{"formula": "Ni₂MgGd₂", "sg": "#127", "xc": "r²SCAN", "formation energy [eV per atom]": -0.3}
{"formula": "YTaC2", "sg": "Pmmn", "xc": "r²SCAN", "formation energy [eV per atom]": -0.5}
{"formula": "BaO", "sg": "#194", "xc": "r²SCAN", "formation energy [eV per atom]": -2.7, "observed": "BaO (Fm-3m): formation enthalpy = -559 kJ/mol (298 K)"}
{"formula": "Au₂Zr₆O", "sg": "#14", "xc": "r²SCAN", "formation energy [eV per atom]": -0.9}